r2SCAN+rVV10 run on (101) surface of α-cristobalite SiO2 with 4.9 Q³ silanols/nm², band of the Si-O stretch of OH bonded to Hf and Si (mixed with the torsion of OH bonded to Si; 2 modes per cell) at the reacting site before the step Hf-O-H* + Hf(NMe2)4 → Hf-O-Hf(NMe2)3* + HNMe2 (earlier: HfCl4 binds at O-H and loses Cl as HCl, then H2O replaces the grafted group's Cl with OH, releasing HCl (three times)), 1.6 nm² per periodic cell finished: mean length of the stretching bonds = 1.668 Å, Cartesian force constant between the bond's two atoms (along the bond) = 19.9 eV/Å², share of the named motion in the band = 48 %